Simulation summary

SiO2(101) (α-cristobalite, 4.9 single silanols/nm²), band of the Si-O stretch of OH bonded to Si (3 modes per cell) at the reacting site after the step Si-O-H* + HfCl4 → Si-O-HfCl3* + HCl (earlier: SiCl4 binds at O-H and loses Cl as HCl, then H2O replaces the grafted group's Cl with OH, releasing HCl (three times)), 1.6 nm² surface cell by PBEsol (remark: the product may have lower forms) → mean bond length ⟨r⟩ of the stretching bonds 1.636 Å